First-principles data

| crystal | symmetry | case | functional | formation energy [eV] |
|---|---|---|---|---|
| Fe$_{3}$Co$_{2}$ | I4/mmm, no. 139 | neutral Fe antisite on the Co site, 25-atom cell, Fe-rich | PBEsol | -0.06 |